Computed values

- reconstructed, initially bare β-Ga2O3(010) surface with 0.7 HBr/nm² adsorbed, cell area 1.37 nm²: r2SCAN+rVV10 (remark: from a provisional projection) ICOHP(Br-Ga), mean for added Br bonded to 1 Ga -6.34 eV, mean Br-Ga bond order (ICOBI) for added Br bonded to 1 Ga 0.89
- GaN(0001) with a mixed termination of 75% Ga–OH and 25% Ga–H2O, after Br replaces 5.7 × 10¹⁴ OH per cm², cell area 1.05 nm²: r2SCAN+rVV10 (remark: a rebuilt layer, which a real surface needn't reach; from a provisional projection; the polar slab has an unscreened field; the starting surface has a lower form) ICOHP(Br-Ga), mean for added Br bonded to 1 Ga -6.23 eV, mean Br-Ga bond order (ICOBI) for added Br bonded to 1 Ga 0.87